{"formula": "(101)-oriented α-cristobalite SiO2 with 4.9 single surface silanol groups per square nanometer", "case": "etch step (*O)3Si(OCH3) + HCl(g) → (*O)2SiCl(OCH3) + *OH (HCl breaking the Si-O back bond), 1.63 nm² surface cell", "xc": "transition-state theory on HSE06-D3(BJ)//r²SCAN+rVV10", "remark": "r2SCAN+rVV10 missed its lab check on barriers", "decadic logarithm of the barrier-crossing frequency per vacant site in s⁻¹ from the gas at 1 Torr and 25 °C": -19.6, "decadic logarithm of the barrier-crossing frequency per vacant site in s⁻¹ from the gas at 1 Torr and 250 °C": -10.2, "decadic logarithm of the barrier-crossing frequency per vacant site in s⁻¹ from the gas at 1 Torr and 600 °C": -5.1, "log10 k (k in s⁻¹, reaction from the adsorbed state, 25 °C)": -17.1, "log10 k (k in s⁻¹, reaction from the adsorbed state, 250 °C)": -4.4, "log10 k (k in s⁻¹, reaction from the adsorbed state, 600 °C)": 2.4}
{"formula": "otherwise Cl-passivated Si(001)-2×1 surface", "case": "reaction Si2H6(g) → SiH3* + SiH3* (dissociative adsorption) at the two atoms of one dimer (bare Si and bare Si), 2.36 nm² surface cell", "xc": "transition-state theory on HSE06-D3(BJ)//r²SCAN+rVV10", "remark": "r2SCAN+rVV10 missed its lab check on barriers", "log10 of the number of barrier crossings per second per free site from the gas at 1 Torr, 400 °C": 4.1, "log10 of the number of barrier crossings per second per free site from the gas at 1 Torr, 600 °C": 3.6, "log10 of the number of barrier crossings per second per free site from the gas at 1 Torr, 800 °C": 3.3, "log10 of the number of barrier crossings per second per free site from the gas at 1 Torr, 1000 °C": 3.1, "log10 of the surface reaction rate constant in s⁻¹, starting from the adsorbed state, at 400 °C": 9.0, "log10 of the surface reaction rate constant in s⁻¹, starting from the adsorbed state, at 600 °C": 9.7}